First-principles data

Tl2MgNiAl10F36 (P3m1) by DFT (r2SCAN) -> bulk modulus 74 GPa
PtAsP (P2₁3, #198) by DFT (r2SCAN) -> bulk modulus 171 GPa
murdochite-type Ni6MnO8 (Fm-3m) by r2SCAN+U+rVV10 -> bulk modulus 190 GPa
Li₂PdO₂ (Immm, #71) by DFT (PBEsol) -> bulk modulus 99 GPa
NiAs-type nickel(II) telluride (P6₃/mmc, #194) by r2SCAN+rVV10 -> bulk modulus 112 GPa; vs expt.: bulk modulus 103 GPa
copper pyrovanadate (Fdd2, #43) by r2SCAN+U -> bulk modulus 80 GPa; vs expt.: Cu2V2O7 (phase not stated): bulk modulus 64 GPa
ZnGa2GeN4 (I-4) by DFT (r2SCAN) -> bulk modulus 193 GPa
ScGeTe3 (R-3) by DFT (r2SCAN) -> bulk modulus 18 GPa
ScHf₂N₃ (I4/mmm, #139) by DFT (r2SCAN) -> bulk modulus 261 GPa
NaLiB2C2 (P63/mmc) by DFT (r2SCAN) -> bulk modulus 151 GPa
PtBeSi (Pnma, #62) by DFT (r2SCAN) -> bulk modulus 178 GPa
Mg₂IrSn (P6₃/mmc, #194) by DFT (r2SCAN) -> bulk modulus 103 GPa
Sr₂AgSb (Fm-3m, #225) by r2SCAN+rVV10 -> bulk modulus 38 GPa
CaY3Te4 (Pm-3m) by DFT (PBEsol) -> bulk modulus 62 GPa
SrHfV₂O₈ (C2/c, #15) by r2SCAN+U -> bulk modulus 58 GPa
ZrTa₄N₆ (P6₃22, #182) by DFT (r2SCAN) -> bulk modulus 293 GPa
LiScRhSb (F-43m) by DFT (PBEsol) -> bulk modulus 119 GPa
ordered Na₂Ga₀.₅Al₀.₅TaO₅ (Cc, #9) by DFT (r2SCAN) -> bulk modulus 117 GPa
SrMgZnN2 (P-3m1) by DFT (r2SCAN) -> bulk modulus 112 GPa
Y₃AsN₄ (I-43m, #217) by DFT (r2SCAN) -> bulk modulus 146 GPa
CsK₂P (P-3m1, #164) by r2SCAN+rVV10 -> bulk modulus 15 GPa
CoPtP₃S (P2₁, #4), non-spin-polarized by DFT (r2SCAN) -> bulk modulus 168 GPa
molybdenum disilicide (P6₂22, #180) by DFT (r2SCAN) -> bulk modulus 221 GPa; vs expt.: MoSi2 (tetragonal, I4/mmm): bulk modulus 191.8 GPa (sample density 5.991 g/cm3, about 96% dense)
YZr₃MoTc₇ (P3m1, #156) by DFT (r2SCAN) -> bulk modulus 209 GPa